Formula; Symmetry; System; Theory; Remark; Result
In5AuLa; P4/mmm; -; SevenNet-l3i5 (machine-learned potential); -; "elastic constant C44 8.82 GPa; Poisson's ratio (Hill average) 0.414; longitudinal speed of sound in a polycrystal 2.960 km/s; transverse speed of sound in a polycrystal 1.131 km/s; elastic Debye temperature 128.4 K"
CdZnO2; I-42d; -; DFT-HSE06; -; calculated smallest direct gap 1.454 eV
HgCdMg2Te4; P3m1; -1% (0001) biaxial strain; DFT-HSE06; -; "calculated smallest direct gap 1.368 eV; energy relative to the unstrained cell 1.550 meV/atom; mean in-plane stress, positive in tension -0.724 GPa"
AlInSb2; R3m; ε_[11-20] = +1.6%, uniaxial; PET-OMAD-S (machine-learned potential); -; volume 32.0 Å³ per atom
CsHO; Cmc21; -1.5% (001) biaxial strain; AK13; -; "mean electronic relative permittivity 2.537; long-wavelength refractive index (mean over directions) 1.593"
Ga3BN4; P-43m; -; DFT-r2SCAN; -; volume 9.8 Å³ per atom
SnGe3Se3Te; Pm; -1.6% (001) biaxial strain; DFT (LDA); -; calculated band gap 0.28 eV
Zr3S3SeTe2; P31m; -; r²SCAN+D3(BJ)-ATM; -; formation energy -1.55 eV per atom
RbScTe2; R-3m; +1% uniaxial strain along [1-100]; DFT-r2SCAN; -; volume 34.5 Å³ per atom
nickel ditelluride; Pnnm; -; BEEF-vdW; -; lowest optical phonon at the zone centre (negative if imaginary) 58.06 cm⁻¹
Mo6B3C; Amm2; -1.5% biaxial strain in the (001) plane; DFT-r2SCAN; -; density of states within about 0.2 eV of the Fermi level 0.489 states/eV per atom
VRuHfSi2; I-4m2; -; DFT-HSE06; "doubtful; without LO-TO splitting"; highest zone-center phonon frequency 530 cm⁻¹